{"formula": "amorphous phase of In-Ga-Zn-O with 1:3:6 cation stoichiometry", "case": "O atom (bonded to 1 In and 3 Zn; 3.79 Å from the defect) at interstitial H (charge -1; as H on metal; nearest metals Zn at 1.6 Å, Zn at 1.8 Å, Zn at 2.6 Å, Ga at 2.9 Å and Ga at 3.4 Å)", "xc": "DFT (r2SCAN)", "remark": "such values missed their lab check; a learned potential made the glass; usually not the lowest form at this charge; includes a lasting rearrangement of the glass", "nuclear quadrupole coupling constant C_Q of ¹⁷O [MHz]": -2.96, "quadrupolar asymmetry parameter η_Q": 0.47}
{"formula": "a-Al2O3/a-InGaZnO4 stack", "case": "Al atom (bonded to 5 O at 1.72 to 1.95 Å; 2.5 Å from the defect's centre; 3.3 Å into the amorphous Al2O3 from the interface) at an O vacancy with added S (charge +4; 5.3 Å into the amorphous Al2O3 from the interface) in a stack", "xc": "HSE06 ΔSCF", "remark": "atoms' shifts narrowly missed their lab check; one small model of the interface; includes a wider rearrangement of the stack; atoms move off their sites; the frozen core made Al's shifts 12% off in test molecules", "E_B − ⟨E_B⟩ for Al 2p (average taken inside the amorphous Al2O3 without the defect) [eV]": 2.16}
{"formula": "reaction HfH(cyclo[CCHCHCHCH])Cp(NH)* → HfH(cyclo[CCHCHCHCH])(Cp)* + NH* on Hf/N-terminated HfN(100)", "xc": "RPBE//rev-vdW-DF2", "remark": "this method puts whole depositions too far uphill", "Δ_rE for separately adsorbed species [eV]": 1.45}
{"formula": "gaseous RuCpMe(CO)", "case": "name: carbonyl(cyclopentadienyl)(methyl)ruthenium", "xc": "G0W0@ωB97X-D3(BJ)//ωB97X-D3(BJ)", "remark": "not checked against measurements", "BE of occupied level 13 (levels counted from the highest, degeneracies grouped) [eV]": 18.0, "BE of occupied level 14 (levels counted from the highest, degeneracies grouped) [eV]": 18.2, "BE of occupied level 15 (levels counted from the highest, degeneracies grouped) [eV]": 18.5, "BE of occupied level 16 (levels counted from the highest, degeneracies grouped) [eV]": 21.1, "BE of occupied level 17 (levels counted from the highest, degeneracies grouped) [eV]": 23.1, "BE of occupied level 18 (levels counted from the highest, degeneracies grouped) [eV]": 27.4}
{"formula": "Ge(111), with one Cl on each top Ge atom, after adsorbing 6.4 Cl per nm²", "case": "removal of one surface atom as GeCl2(g), 1.25 nm² cell", "xc": "r2SCAN+rVV10", "remark": "not checked against measurements; a rebuilt layer, which a real surface needn't reach; an upper bound", "ΔE_removal at the most favorable site found, with any ligands drawn from the surface [eV]": 0.88}
{"formula": "clean β-Si3N4(10-10) surface", "case": "C atom (bonded to 2 C and N) of intact adsorbed aniline, coverage 0.76 × 10¹⁴ cm⁻²", "xc": "PBEsol ΔSCF on r2SCAN+rVV10 geometries", "remark": "its lab check passed, but had no case like this; at best metastable, as a reacted form is lower; a bond of the surface opens; less sure, as electrons probably drifted into a level that the hole pulls down", "C 1s core-level binding energy (CLBE, from the surface's pre-adsorption vacuum level, aligned to one measured peak) [eV]": 292.91}
{"formula": "hydroxylated α-Al2O3(0001), with 15.3 bridging OH per nm²", "case": "band of the bend of OH bonded to two Al and Hf (mixed with the bend of OH bonded to two Al; the higher in wavenumber of 2 such; one mode per cell) at the reacting site before the step O-H* + (O)2HfCl2* → (O)3HfCl* + HCl (earlier: HfCl4 binds at O-H and loses Cl as HCl, then the grafted group loses Cl as HCl to another O-H), 1.4 nm² cell", "xc": "DFT (PBEsol)", "remark": "not checked against measurements; rough, from few k-points", "sum of the two in-plane components of the infrared intensity per cell [km/mol]": 280}
{"formula": "Mg-doped rutile TiO2 with 1 Mg replacing Ti and 1 O vacancy per 8 formula units", "case": "most stable configuration found, (110)-oriented film coherently strained on IrO2, Cm symmetry", "xc": "DFT (PBEsol)", "remark": "not checked against measurements; for one orientation of the dopants; the film keeps a shear from its dopants' order; its symmetry isn't settled", "in-plane strain imposed via the basal lattice parameter (positive = tensile) [%]": -2.97, "c-parameter misfit strain imposed on the film plane (+ tensile, − compressive) [%]": 6.09}
{"formula": "hexagonal La2O3", "sg": "P-3m1", "case": "F_O–N_O, charge state -2, on 6-fold and 4-fold coordinated O sites, C1 symmetry", "xc": "RPBE at r2SCAN's lattice", "average N–La bond length (2 bonds of the defect N, 70-site supercell, single k-point) [angstrom]": 2.288, "average F–La bond length (3 bonds of the defect F, 70-site supercell, single k-point) [angstrom]": 2.751}
{"formula": "Pd 6-atom cluster on α-cristobalite SiO2(101) with 4.9 F per square nanometre", "case": "most stable structure located, not reacted with the substrate", "xc": "DFT (PBEsol)", "remark": "the same calculation in r2SCAN+rVV10 missed its lab check; includes a change of depth between the clusters", "E_4 + E_2 − E_N (adsorbed clusters, N the total number of atoms) [eV]": 3.22}
{"formula": "Cl–Si(111) (one Si–Cl bond per top-layer atom)", "case": "surface Si atom (bonded to 3 Si, and to O of the adsorbate; 2.8 Å below the adsorbate-free surface's top heavy atom) beside reacted H2O2 (split into H2O (with no bond to the surface) and O (on Si)), coverage 0.87 × 10¹⁴ cm⁻²", "xc": "HSE06 ΔSCF on r2SCAN+rVV10 geometries", "remark": "other products may be lower", "Si 2p3/2 core-level binding energy (CLBE, from the surface's pre-adsorption vacuum level, aligned to one measured peak) [eV]": 105.66, "Si 2p3/2 binding energy shift relative to the substrate peak [eV]": 0.44}
{"formula": "In-Zn-O in the amorphous phase (In:Zn at. ratio 1:2)", "case": "O atom (neighbours Zn at 1.98 Å (which has 4 O), In at 2.18 Å (5 O), In at 2.23 Å (6 O), Zn at 2.24 Å (3 O); 3.2 Å from the defect) at an O vacancy (charge 0; the missing O was bonded to 3 Zn; nearest metals Zn at 1.5 Å, Zn at 1.7 Å, Zn at 1.7 Å, Zn at 2.9 Å and Zn at 3.2 Å)", "xc": "DFT (r2SCAN)", "remark": "not checked against measurements; a learned potential made the glass; with the core hole its sign may differ", "O 1s BE shift (initial state only) vs. mean O BE of the defect-free film [eV]": 0.10, "defect-induced initial-state shift in the O 1s binding energy of the same atom [eV]": -0.19}
{"formula": "Mo(C6H6)2 → Si2Cl6 → H2 thermal ALD cycle for MoSi2 on Si-terminated hex-MoSi2(10-11)", "case": "doses: 10 Pa for 2 s then 100 Pa for 10 s then 100 Pa for 10 s, with 5 s purges", "xc": "a mean-field microkinetic model on rev-vdW-DF2 (worse than guessing on published processes)", "remark": "this model missed its lab check; the model has no sink for the precursor's carbon, so any that stays limits growth; some by-products' volatility is assumed; no growth of MoSi2; that may be false, as this functional puts deposition too far uphill; the lack of growth may be false, as a ligand can't leave in the model", "net Mo deposition per ALD cycle at 100 °C [atoms/nm²]": 0.00, "net Si deposition per ALD cycle at 100 °C [atoms/nm²]": 0.00, "net Mo deposition per ALD cycle at 200 °C [atoms/nm²]": 0.00, "net Si deposition per ALD cycle at 200 °C [atoms/nm²]": 0.00}
{"formula": "amorphous In-Ga-Zn oxide (In:Ga:Zn = 1:4:1)", "case": "O atom (bonded to 3 Ga; 2.58 Å from the defect) at interstitial H (charge -1; as H on metal; nearest metals Ga at 1.8 Å, In at 1.9 Å, Ga at 2.8 Å, Ga at 3.0 Å and Zn at 3.2 Å)", "xc": "DFT (r2SCAN)", "remark": "such values missed their lab check; a learned potential made the glass; usually not the lowest form at this charge", "nuclear quadrupole coupling constant C_Q of ¹⁷O [MHz]": 6.26, "quadrupolar asymmetry parameter η_Q": 0.27}
{"formula": "initially unpassivated iridium (100) surface with oxygen adsorbed to an areal density of 13.6 atoms/nm²", "case": "removal of one surface atom as Ir(g), surface unit cell of 1.18 nm²", "xc": "r2SCAN+rVV10", "remark": "not checked against measurements; an upper bound", "ΔE_removal at the most favorable site found, with any ligands drawn from the surface [eV]": 9.78}
{"formula": "pristine (10-10) face of AlN", "case": "ordered monolayer of the sulfonic acid C18H38O3S (R-SO3H → RSO3* + H*, R = octadecyl, H* on a surface anion)", "xc": "BEEF-vdW on rev-vdW-DF2 geometries", "remark": "not checked against measurements; a small difference, which magnifies errors", "differential reaction energy per molecule from 2.59 to 3.24 molecules/nm² (negative = favorable) [eV]": -6.5, "differential reaction energy per molecule from 3.24 to 4.32 molecules/nm² (negative = favorable) [eV]": -2.8}
{"formula": "outward diffusion of B at the N-terminated ε-TaN(10-11) surface", "case": "1.2 B atoms/nm², from its most stable site 2.15 to 4.3 Å deep to that up to 2.15 Å deep", "xc": "rev-vdW-DF2", "remark": "not checked against measurements; the saddle leads to a state with a displaced host atom; not the effective barrier, as the route passes a lower minimum that would trap the atom", "E_TS − E_IS without zero-point energy [eV]": 1.36}
{"formula": "rhombohedral LaAlO3", "sg": "R-3c", "case": "Bi on Al's site, in its lowest form at each charge", "xc": "DD-r2SCAN", "remark": "not checked against measurements", "E(2+/0) - E_VBM [eV]": 3.60}
{"formula": "encounter complex of IrCl3 and HI en route to the oxidative-addition product IrHCl3I in the gas phase", "case": "on the triplet surface", "xc": "PBE0-D3(BJ)//ωB97X-D3(BJ)", "remark": "not checked against measurements; strong spin-orbit coupling is left out", "H_rel (298 K, separated reactants as zero) [kJ/mol]": -77.8}
{"formula": "gaseous P(NCO)3", "case": "name: tris(isocyanato)phosphine", "xc": "G0W0@ωB97X-D3(BJ)//ωB97X-D3(BJ)", "BE of occupied level 7 (levels counted from the highest, degeneracies grouped) [eV]": 17.0, "BE of occupied level 8 (levels counted from the highest, degeneracies grouped) [eV]": 17.9, "BE of occupied level 9 (levels counted from the highest, degeneracies grouped) [eV]": 19.3}
{"formula": "V_N near the Si3N4/GaN(1-100) interface", "case": "6.3 Å inside the GaN layer from interface no. 2, 4-fold Ga coordination", "xc": "hybrid DFT (HSE06)", "remark": "one site in one model", "total spin magnetic moment (q = -1) [Bohr magnetons]": 0.00, "shortest Ga-Ga distance across the vacancy in charge state -1 [angstrom]": 2.65}
{"formula": "surface reaction SiH3Cl* → SiH2Cl* + H* on the (110) face of CsCl-type RuSi with mixed Ru–Si termination and 2.1 preadsorbed C(CH2)3 per nm²", "case": "0.97 nm² cell, tmm: trimethylenemethane", "xc": "optB88-vdW//rev-vdW-DF2", "remark": "not checked against measurements; it may split as it lands", "Δ_rE for separately adsorbed species [eV]": -0.19}
{"formula": "the product complex of the gas-phase silylation Ni(dmap)2 + Si2H6 → Ni(SiH3)(dmap) + SiH3OCH(CH2N(CH3)2)(CH3)", "case": "singlet; dmap: 1-dimethylamino-2-propoxide", "xc": "r2SCAN-D4//ωB97X-D3(BJ) (ωB97X-V for some structures)", "remark": "not checked against measurements; spin-contaminated", "H_rel (298 K, separated reactants as zero) [kJ/mol]": -42.1}
{"formula": "interstitial H in amorphous SnO2", "case": "charge +1, as a hydroxyl whose O is bonded to Sn at 2.10 Å, Sn at 2.14 Å, with the next O 2.34 Å from H", "xc": "DFT (r2SCAN)", "remark": "a learned potential made the glass; this method's wavenumbers just missed their lab check", "harmonic O–H stretch wavenumber [1/cm]": 3588, "oxygen–hydrogen bond length [angstrom]": 0.976, "net atomic charge of H from Bader analysis [e]": 0.63}
{"formula": "silicon-rich hydrogenated amorphous silicon nitride (SiN:H) with 13% H (modelled as Si52N56H16)", "case": "one N2 molecule", "xc": "rev-vdW-DF2 on r2SCAN+rVV10 geometries", "remark": "not checked against measurements; the glass is a bond-switching model; for the intact gas, which may also react with the glass", "incorporation energy at the lowest-energy site (relative to the isolated gas species, negative if bound, median of 5 supercells) [eV]": 0.04}
{"formula": "gas-phase reaction Hf(CH3O)(MeCp)2(CH3) + HOSiH2OSiH2OH → Hf(OSiH2OSiH2OH)(CH3O)(MeCp)(CH3) + MeCpH", "case": "second reactant: a molecular model of a pair of neighbouring silanols; surface modeled: silica; MeCpH: 1-methylcyclopentadiene", "xc": "ωB97X-D3(BJ)", "H-O Mayer bond order (longer reacting bond in the second reactant)": 0.93}
{"formula": "W atom occupying an Cu site in amorphous Cu50Zr50", "case": "mean across local environments, one per site", "xc": "DFT (r2SCAN)", "remark": "not checked against measurements; a learned potential made the glass; only 1 site gave a value; sites were chosen for an easy hop of the host's atom", "jump barrier into an adjacent copper vacancy [eV]": 0.28}
{"formula": "fluorinated monoclinic HfO2(001), with 7.6 bridging F per nm², after adsorbing 5.7 HF per nm²", "case": "surface unit cell of 1.05 nm²", "xc": "RPBE//r2SCAN+rVV10", "remark": "a rebuilt layer, which a real surface needn't reach; the starting surface has a lower form", "vacuum level offset between the modified and unmodified surfaces (modified minus unmodified), referenced to the bulk-like region of the slab [eV]": -0.12}
{"formula": "Al2La intermetallic", "sg": "Fd-3m", "case": "lanthanum atoms randomly occupying aluminum lattice sites, defect-to-lattice-site ratio 5.9:100, corresponding to 9% of the aluminum positions", "xc": "DFT (PBEsol)", "remark": "from only two cells", "crystallographic density D_x [g/cm³]": 5.09, "volume change relative to the perfect crystal with the same number of lattice sites (uncertainty at least 0.5 percentage points) [%]": 5.9}
{"formula": "Si3Ge (P-4m2) with Bi on 1.04% of the Si sites (3.8×10²⁰ cm⁻³)", "case": "ordered alloy, periodic array of neutral dopants, site beside 2 Si and 2 Ge, at the undoped r2SCAN lattice, site symmetry mm2, no spin-orbit coupling", "xc": "DFT (r2SCAN)", "remark": "the same calculation in HSE06 missed its lab check; another form is close in energy, and other methods may prefer it; the sampled k-points may miss some valleys", "Fermi level relative to the valence band maximum [eV]": 0.826, "electron optical mass [m_e]": 0.447, "bare free-carrier plasmon energy [eV]": 1.08}
{"formula": "interstitial C near the interface of nitrided SiO2 on 4H-SiC(11-20)", "case": "0.9 Å into the amorphous SiO2 from interface 2, bonded to 1 N at charge +2, bonded to 1 H + 1 O + 2 Si at charge -2", "xc": "hybrid DFT (HSE06)", "remark": "one site in one model; the defect moves or rebonds away from this site; this method missed its lab check", "Fermi contact term of the C-13 hyperfine interaction on the highest-spin-density atom, charge state -1 [MHz]": 72.7}
{"formula": "Ru(0001), with a quarter layer of O in hcp hollows (2×2)", "case": "C atom (bonded to 3 H and Zn; one of 2 alike) of intact adsorbed ZnMe2, coverage 0.99 per nm²", "xc": "RPBE ΔSCF on r2SCAN+rVV10 geometries", "remark": "its lab check passed, but had no case like this; at best metastable, as a reacted form is lower", "binding energy of the C 1s photoemission line (zero at the Fermi level, calibrated using one measured line) [eV]": 282.85}